Calculated properties

r2SCAN+rVV10 run on unpassivated, adsorbate-free Si(001) surface, 2×1, reaction SiH2Cl2(g) → SiHCl2* + H* (dissociative adsorption) at neighbouring atoms of two dimers in one row (bare Ge and bare Ge), A = 2.36 nm² per surface cell (remark: a state with two lone dangling bonds may have a lower, spin-polarized form) finished: formed Si-Ge bond length in the final state (FS) = 2.36 Å, formed H-Ge bond length in the final state (FS) = 1.53 Å
r2SCAN+rVV10 run on Ge(100) (2×1) surface with two H per dimer, one on each dimer atom, reaction Ge-H* + SiCl4 → Ge-SiCl3* + HCl (ligand exchange on a hydrogen-ended surface), A = 1.28 nm² per surface cell finished: formed Si-Ge bond length in the final state (FS) = 2.37 Å